* CaLi2Rb2Se4Zn (C222, orthorhombic): PBEsol compression modulus 21 GPa
* CSi2Ti6 (P4/mmm, tetragonal): r2SCAN ρ_calc 4.477 g/cc, average distance from each atom to its closest neighbor 2.372 Å, lattice parameter along the a axis 4.122 Å, c 7.758 Å, average Si-site bond length (12 nearest neighbors) 2.859 Å
* Pd5SbGe (P4/mmm): LDA density of electronic states g(E) within roughly 0.2 eV on either side of the Fermi level 0.386 states/eV per atom
* SeTe5 (P1, triclinic): PBEsol ρ_calc 6.487 g/cc, average distance from each atom to its closest neighbor 2.801 Å, lattice parameter along the a axis 4.260 Å, cell length b 7.189 Å, c 7.237 Å, average distance d_avg from Te to the 2 nearest atoms 2.861 Å
* Mn2SiW (Ama2, orthorhombic): PBEsol average volume per atom 12.0 Å3/atom
* HTeTl (P-1, triclinic), under biaxial strain of +0.8% in the (100) plane: r2SCAN+rVV10 (remark: doubtful: the result may have an error that comes from the set-up or the analysis) lowest zone-center optical phonon frequency (negative if imaginary) -93.68 1/cm
* Ge3S2Sn3Te4 (Cm, monoclinic): r2SCAN compression modulus 29 GPa
* CuHfMo (P4/nmm, tetragonal): PET-OMat-S (machine-learned potential) average volume per atom 16.3 Å3/atom